Simulation summary

Crystal	Space group	Case	Theory	Magnetic moment [μB per atom]
rhombohedral TiNi₄	R3̄m, No. 166	-	PBEsol	0.24
orthorhombic ordered EuZn₂Si₁.₅Ge₀.₅	Amm2, No. 38	-	MGGAC	1.39
monoclinic MnFeCo₂Si₂	P2₁/c, No. 14	2 + 2 superlattice	r2SCAN	1.11
tetragonal ordered MnAl₀.₅Ga₀.₅	P4/mmm, No. 123	-	rVV10	1.16